DFT results

Compound  System  Functional  Remark  Quadrupole coupling constant C_Q of ¹¹⁵In [MHz]  η_Q
InGaZnO₄ (amorphous)  In atom (with a share of the trapped electrons; neighbours O at 2.08, 2.18, 2.21 and 2.27 Å; nearest metal Zn at 3.02 Å; 1.75 Å from the defect) at an O vacancy (charge 0; the missing O was bonded to 3 In; nearest metals In at 1.7 Å, In at 1.8 Å, In at 2.1 Å, Zn at 3.1 Å and In at 3.2 Å)  LAK on r2SCAN geometries  such values missed their lab check, which had only other elements; a learned potential made the glass  351  0.76